First-principles data

When argutite (GeO2) (+5.4% shear, axes [001] and [100]) is calculated with r2SCAN, the mean nearest-neighbour (NN) spacing is 1.851 Å, the minimum first-shell distance around O is 1.851 Å and the first-shell O bond distance (max.) is 1.908 Å. We ran r2SCAN on RhIr2Al4 (space group R-3m) (on the lattice of RhCo2Al4) and found that its mean nearest-neighbour (NN) spacing is 2.421 Å and its mean distance d_avg of the 11 nearest atoms from the Ir site is 2.573 Å. We ran r2SCAN on trigonal Ga3AlP2Sb2 (space group P3m1, trigonal) (+2% [11-20] uniaxial strain, lateral dimensions fixed) and found that its mean nearest-neighbour (NN) spacing is 2.457 Å, its minimum first-shell distance around Sb is 2.585 Å and its first-shell Sb bond distance (max.) is 2.662 Å. We ran r2SCAN on orthorhombic CsRbLi2Hg2Se4 (space group Cmm2, orthorhombic) (at the lattice parameters of CsRbLi2Hg2Te4) and found that its mean nearest-neighbour (NN) spacing is 2.787 Å and its mean distance d_avg of the 3 nearest atoms from the Se site is 2.654 Å. We ran HSE06 on tetragonal BaAg2SiSe4 (space group I-42m, tetragonal) (biaxially strained by +1.5% in the (001) plane, cell otherwise fixed) and found that its mean nearest-neighbour (NN) spacing is 2.550 Å, its minimum first-shell distance around Ba is 3.465 Å and its first-shell Ba bond distance (max.) is 3.467 Å. When tetragonal BeSe (space group P4_2/mnm, tetragonal) (+2% [001] uniaxial strain, lateral dimensions fixed) is calculated with r2SCAN, the mean nearest-neighbour (NN) spacing is 2.240 Å, the minimum first-shell distance around Se is 2.240 Å and the first-shell Se bond distance (max.) is 2.271 Å. When Dy2ScInO (space group P4/mmm) is calculated with PBEsol, the mean nearest-neighbour (NN) spacing is 2.487 Å. We ran r2SCAN+D3(BJ) on trigonal Sn4HfS4Se6 (space group P3m1, trigonal) (at the lattice parameters of Sn4GeS4Se6) and found that its mean nearest-neighbour (NN) spacing is 2.624 Å and its mean distance d_avg of the 6 nearest atoms from the Hf site is 2.609 Å. We ran r2SCAN on rhombohedral Sc4Zn3Mg (space group R-3m, rhombohedral) (at the lattice parameters of Sc4Zn3Al) and found that its mean nearest-neighbour (NN) spacing is 2.818 Å and its mean distance d_avg of the 14 nearest atoms from the Mg site is 3.090 Å. When monoclinic Lu3AlC2F4 (space group Cm, monoclinic) (at the lattice parameters of Lu3ScC2F4) is calculated with r2SCAN, the mean nearest-neighbour (NN) spacing is 2.178 Å and the mean distance d_avg of the 6 nearest atoms from the Al site is 2.320 Å. When MgZn4S3Se2 (space group R3m) (+3.6% uniaxial strain along [1-100], other dimensions held) is calculated with PBEsol, the mean nearest-neighbour (NN) spacing is 2.389 Å, the minimum first-shell distance around Mg is 2.438 Å and the first-shell Mg bond distance (max.) is 2.474 Å. When cubic ZrRuPdGa (space group F-43m, cubic) (at the lattice parameters of ZrRuCoGa) is calculated with PBEsol, the mean nearest-neighbour (NN) spacing is 2.645 Å and the mean distance d_avg of the 8 nearest atoms from the Pd site is 2.645 Å. We ran r2SCAN on cubic Ba2IrZnO6 (space group Fm-3m, cubic) (biaxially strained by +2% in the (001) plane, cell otherwise fixed) (remark: not the ground state) and found that its mean nearest-neighbour (NN) spacing is 2.155 Å, its minimum first-shell distance around O is 1.952 Å and its first-shell O bond distance (max.) is 2.175 Å. We ran r2SCAN on monoclinic V5Pt (space group C2/m, monoclinic) (at the lattice parameters of Ta5Pt) and found that its mean nearest-neighbour (NN) spacing is 2.794 Å and its average distance from the V site to its first coordination shell is 2.993 Å. When tetragonal Sr2TiNbO6 (space group I4/m, tetragonal) (+3% [110] uniaxial strain, lateral dimensions fixed) is calculated with r2SCAN, the mean nearest-neighbour (NN) spacing is 2.142 Å, the minimum first-shell distance around Nb is 1.999 Å and the first-shell Nb bond distance (max.) is 2.046 Å. We ran r2SCAN on orthorhombic TiCuAl (space group Immm, orthorhombic) (at the lattice parameters of TiAuAl) and found that its mean nearest-neighbour (NN) spacing is 2.625 Å and its mean distance d_avg of the 11 nearest atoms from the Cu site is 2.807 Å.